When neutral antisite Sc on the Rh sublattice (ScRh) (next to 6 Ga, 6 Rh and 2 Sc) in ScRh4Ga3 (Pmmm, orthorhombic) (32-atom cell) is calculated with mBEEF, the density of states within about 0.4 eV of the Fermi level is 0.351 states/eV per atom.
We ran r2SCAN+D3(BJ) on a freestanding sheet of Zr2PS2 (R-3m, rhombohedral) (2 layers) and found that its mean distance to the nearest neighbour is 2.578 Å, its height between the outermost atoms is 14.93 Å and its mean spacing of the layers is 8.921 Å.